DFT results

We ran PBEsol+DMFT on Co4Al3Ge (cobalt aluminum germanide) [Pmmm, no. 47] and found that its highest long-lived on-site d-electron moment in the paramagnetic (PM) phase is 0.287 Bohr magnetons, its largest instantaneous d-shell magnetic moment is 1.341 Bohr magnetons and its quasiparticle mass enhancement is 1.543.
We ran PBEsol+DMFT on the Ru-Cu compound Ru4Cu [I4/m, no. 87] and found that its highest long-lived on-site d-electron moment in the paramagnetic (PM) phase is 0.195 Bohr magnetons, its largest instantaneous d-shell magnetic moment is 1.603 Bohr magnetons and its quasiparticle mass enhancement is 1.264.
We ran PBEsol+DMFT on CuZrF6 (copper(II) hexafluorozirconate) [P2/c, no. 13] and found that its highest long-lived on-site d-electron moment in the paramagnetic (PM) phase is 0.970 Bohr magnetons and its largest instantaneous d-shell magnetic moment is 0.987 Bohr magnetons.
When HfMoSn2Se8 (hafnium molybdenum tin selenide) [C2/m, no. 12] (-2.25% equibiaxial strain in (010), other strain components zero) is calculated with PBEsol+DMFT, the highest long-lived on-site d-electron moment in the paramagnetic (PM) phase is 1.267 Bohr magnetons, the largest instantaneous d-shell magnetic moment is 2.140 Bohr magnetons and the quasiparticle mass enhancement is 1.901.
When YTa4Mn5 [P4/mmm] (on the lattice of YHf4Mn5) is calculated with PBEsol+DMFT, the highest long-lived on-site d-electron moment in the paramagnetic (PM) phase is 0.918 Bohr magnetons, the largest instantaneous d-shell magnetic moment is 2.111 Bohr magnetons and the quasiparticle mass enhancement is 1.642.
When Ti2CdBr4 [C2/m] is calculated with PBEsol+DMFT, the highest long-lived on-site d-electron moment in the paramagnetic (PM) phase is 0.225 Bohr magnetons, the largest instantaneous d-shell magnetic moment is 1.607 Bohr magnetons and the quasiparticle mass enhancement is 1.344.
When V3Ga (vanadium-gallium) [P6_3/mmc, no. 194] is calculated with PBEsol+DMFT, the highest long-lived on-site d-electron moment in the paramagnetic (PM) phase is 0.448 Bohr magnetons, the largest instantaneous d-shell magnetic moment is 1.923 Bohr magnetons and the quasiparticle mass enhancement is 1.459.
We ran PBEsol+DMFT on TiCoIrCu [P4222] (on the lattice of TiCoIrAl) and found that its highest long-lived on-site d-electron moment in the paramagnetic (PM) phase is 0.586 Bohr magnetons, its largest instantaneous d-shell magnetic moment is 1.578 Bohr magnetons and its quasiparticle mass enhancement is 1.655.
We ran PBEsol+DMFT on the Ca-Fe-Sn compound CaFeSn [P4/nmm, no. 129] and found that its highest long-lived on-site d-electron moment in the paramagnetic (PM) phase is 2.074 Bohr magnetons and its largest instantaneous d-shell magnetic moment is 2.450 Bohr magnetons.
We ran PBEsol+DMFT on the Sc-Fe-Ga-Sn compound Sc2FeGa4Sn2 [I4/mmm, no. 139] and found that its highest long-lived on-site d-electron moment in the paramagnetic (PM) phase is 0.167 Bohr magnetons, its largest instantaneous d-shell magnetic moment is 1.713 Bohr magnetons and its quasiparticle mass enhancement is 1.155.
We ran PBEsol+DMFT on the Cu-Ni compound Cu7Ni [Fm-3m, no. 225] and found that its highest long-lived on-site d-electron moment in the paramagnetic (PM) phase is 0.082 Bohr magnetons, its largest instantaneous d-shell magnetic moment is 0.949 Bohr magnetons and its quasiparticle mass enhancement is 1.164.
When the Fe-Al compound Fe7Al2 [P-3m1, no. 164] (at 10 GPa) is calculated with PBEsol+DMFT, the highest long-lived on-site d-electron moment in the paramagnetic (PM) phase is 2.154 Bohr magnetons and the largest instantaneous d-shell magnetic moment is 2.496 Bohr magnetons.